Calculated properties

Ag₂Cu₃, (101)-cut slab, thickness ≈ 8 Å / DFT-HSE06 / work function 4.17 eV
Fe, (0001) film, about 8 Å thick, with Ag for the outermost Fe / MS0 (remark: doubtful) / work function 4.66 eV